Simulation summary

At the r²SCAN level, Sr2MgIn2 [C2/m] shows a states at the Fermi level of 0.81 per eV per atom.
At the r²SCAN level, Y3MnAu5 [R-3] shows a largest spin moment within a sphere of 4.21 μB.
At the r²SCAN level, Hf2TiNiRh2Al3 [Amm2] shows a plasma frequency of 2.09 eV, a rms Fermi velocity of 2.67 ×10⁵ m/s, a resistivity times mean free path of 33.8 ×10⁻¹⁶ Ω m², a lowest plasma frequency of 1.18 eV, a highest plasma frequency of 3.11 eV and a resistivity times mean free path along best axis of 17.6 ×10⁻¹⁶ Ω m².
At the r2SCAN+rVV10 level, C8H8BF2LiN2O4 [P21/m] shows an electron density of states mass of 22 m_e, an effective density of conduction states at 300 K of 2.6e+21 per cm³, a distance to the next conduction band of 0.00 eV, a hole mass of 28 m_e, a hole density of states mass of 16 m_e and an effective density of valence states at 300 K of 1.5e+21 per cm³.